Computed values

Formula & Symmetry & Functional & E_f [eV per atom] \\
\hline
tetragonal Pd5TiSb & P4/mmm, tetragonal & r2SCAN meta-GGA & -0.5 \\
orthorhombic Pt8Ti2Ge & Immm, orthorhombic & r2SCAN meta-GGA & -0.7 \\
monoclinic USc2Tl3S6 & C2/m, monoclinic & r2SCAN meta-GGA & -1.5 \\
triclinic TiCr2LiO6 & P1, triclinic & r²SCAN+U & -2.5 \\
Fr3InS3 & C2/m & r²SCAN+rVV10 & -1.3 \\
monoclinic SnPd6B2 & C2/m, monoclinic & r2SCAN meta-GGA & -0.3 \\
Ni15ZnSn4 & P4/mmm & r2SCAN meta-GGA & -0.1 \\
tetragonal ZnRh9Cr2 & P4/mmm, tetragonal & r2SCAN meta-GGA & -0.2 \\
tetragonal ZnIr4La2P3 & P-4m2, tetragonal & r2SCAN meta-GGA & -1.0 \\
tetragonal Al2Se5 & I4/m, tetragonal & r²SCAN+rVV10 & -0.7 \\
monoclinic NiCs2H4F10 & P21/c, monoclinic & r²SCAN+U & -2.1 \\
tetragonal Sn2Mg2Ba & P4/nmm, tetragonal & r2SCAN meta-GGA & -0.6 \\